We ran detailed balance with unit sticking on RPBE//rev-vdW-DF2 on SiH3F adsorbed on W(110) (remark: the same calculation in rev-vdW-DF2 missed its lab check on binding energies) and found that its log10 k_des (s⁻¹) at 200 °C is -5.8, its log10 k_des (s⁻¹) at 300 °C is -1.9 and its log10 k_des (s⁻¹) at 400 °C is 0.8.
We ran detailed balance with unit sticking on rev-vdW-DF2 on adsorbed CH3CH(CH3)CH2CH(CH3)CH3 on Ru(10-11) (remark: this method missed its lab check on binding energies) and found that its log10 k_des (s⁻¹) at 200 °C is 8.4, its log10 k_des (s⁻¹) at 300 °C is 9.9 and its log10 k_des (s⁻¹) at 400 °C is 10.8.
We ran detailed balance with unit sticking on r2SCAN+rVV10//rev-vdW-DF2 on adsorbed N(CH3)3 on Al/Ni-terminated NiAl(110) (remark: the same calculation in rev-vdW-DF2 missed its lab check on binding energies) and found that its log10 k_des (s⁻¹) at 200 °C is 6.0, its log10 k_des (s⁻¹) at 300 °C is 7.8 and its log10 k_des (s⁻¹) at 400 °C is 9.0.
When CH3N(CH3)CH2C(CH3)O adspecies on the Al termination of CuAl2(001) (theta phase) is calculated with detailed balance with unit sticking on r2SCAN+rVV10//rev-vdW-DF2 (remark: the same calculation in rev-vdW-DF2 missed its lab check on binding energies), the log10 k_des (s⁻¹) at 200 °C is -13.0, the log10 k_des (s⁻¹) at 300 °C is -7.2 and the log10 k_des (s⁻¹) at 400 °C is -3.2.
We ran detailed balance with unit sticking on RPBE//rev-vdW-DF2 on CH3CCH/TaSi2(10-12) (Si-terminated) (remark: the same calculation in rev-vdW-DF2 missed its lab check on binding energies) and found that its log10 k_des (s⁻¹) at 200 °C is 0.9, its log10 k_des (s⁻¹) at 300 °C is 3.8 and its log10 k_des (s⁻¹) at 400 °C is 5.8.
We ran detailed balance with unit sticking on r2SCAN+rVV10//rev-vdW-DF2 on CH3I adsorbed on Al/Sc-terminated Al3Sc(111) (remark: the same calculation in rev-vdW-DF2 missed its lab check on binding energies) and found that its log10 k_des (s⁻¹) at 200 °C is 7.3, its log10 k_des (s⁻¹) at 300 °C is 8.5 and its log10 k_des (s⁻¹) at 400 °C is 9.4.
We ran detailed balance with unit sticking on rev-vdW-DF2 on MeCpH adsorbed on Ir(211) (MeCpH: 1-methylcyclopentadiene) (remark: this method missed its lab check on binding energies) and found that its log10 k_des (s⁻¹) at 200 °C is -16.6, its log10 k_des (s⁻¹) at 300 °C is -10.5 and its log10 k_des (s⁻¹) at 400 °C is -6.1.
We ran detailed balance with unit sticking on rev-vdW-DF2 on cyclic C(CH2CH3)CH2CH2CH2CH2CH adsorbed on the Mo(321) surface (remark: this method missed its lab check on binding energies) and found that its log10 k_des (s⁻¹) at 200 °C is -2.1, its log10 k_des (s⁻¹) at 300 °C is 1.5 and its log10 k_des (s⁻¹) at 400 °C is 4.0.
We ran detailed balance with unit sticking on optB88-vdW//rev-vdW-DF2 on adsorbed Si3H8 on Ni/Si-terminated NiSi(111) (remark: the same calculation in rev-vdW-DF2 missed its lab check on binding energies; some starts fell apart, so it may be short-lived) and found that its log10 k_des (s⁻¹) at 200 °C is 9.8, its log10 k_des (s⁻¹) at 300 °C is 10.9 and its log10 k_des (s⁻¹) at 400 °C is 11.7.
When adsorbed CH3CH(CH3)NCH2 on Ni(111) is calculated with detailed balance with unit sticking on rev-vdW-DF2 (remark: this method missed its lab check on binding energies), the log10 k_des (s⁻¹) at 200 °C is 2.8, the log10 k_des (s⁻¹) at 300 °C is 5.4 and the log10 k_des (s⁻¹) at 400 °C is 7.3.
When MoO2(ads) on Si-terminated MoSi2(112), tetragonal phase is calculated with detailed balance with unit sticking on r2SCAN+rVV10//rev-vdW-DF2 (remark: the same calculation in rev-vdW-DF2 missed its lab check on binding energies), the log10 k_des (s⁻¹) at 200 °C is -49.7, the log10 k_des (s⁻¹) at 300 °C is -37.8 and the log10 k_des (s⁻¹) at 400 °C is -29.5.
When SiCl3N(C(CH3)(NCH(CH3)2))(CH(CH3)2) adsorbed on Co/Si-terminated CoSi(100) is calculated with detailed balance with unit sticking on optB88-vdW//rev-vdW-DF2 (remark: the same calculation in rev-vdW-DF2 missed its lab check on binding energies; a lower, chelated state may have been missed), the log10 k_des (s⁻¹) at 200 °C is 7.5, the log10 k_des (s⁻¹) at 300 °C is 9.4 and the log10 k_des (s⁻¹) at 400 °C is 10.7.
We ran detailed balance with unit sticking on rev-vdW-DF2 on CH3CH(CH3)NCHCHNC(CH2)CH3 on Ni-terminated delta-Ni2Si(100) (axes b < a < c) (remark: this method missed its lab check on binding energies) and found that its log10 k_des (s⁻¹) at 200 °C is -11.0, its log10 k_des (s⁻¹) at 300 °C is -5.3 and its log10 k_des (s⁻¹) at 400 °C is -1.4.
When adsorbed SiH2Cl2 on Cu(111) is calculated with detailed balance with unit sticking on rev-vdW-DF2 (remark: this method missed its lab check on binding energies), the log10 k_des (s⁻¹) at 200 °C is 11.7, the log10 k_des (s⁻¹) at 300 °C is 12.5 and the log10 k_des (s⁻¹) at 400 °C is 13.0.
We ran detailed balance with unit sticking on optB88-vdW//rev-vdW-DF2 on SiH3CH2CHCH2/CoSi2(111) (Si-terminated) (remark: the same calculation in rev-vdW-DF2 missed its lab check on binding energies) and found that its log10 k_des (s⁻¹) at 200 °C is 12.1, its log10 k_des (s⁻¹) at 300 °C is 13.1 and its log10 k_des (s⁻¹) at 400 °C is 13.8.
When adsorbed CF4 on Rh(211) is calculated with detailed balance with unit sticking on rev-vdW-DF2 (remark: this method missed its lab check on binding energies), the log10 k_des (s⁻¹) at 200 °C is 13.2, the log10 k_des (s⁻¹) at 300 °C is 13.3 and the log10 k_des (s⁻¹) at 400 °C is 13.3.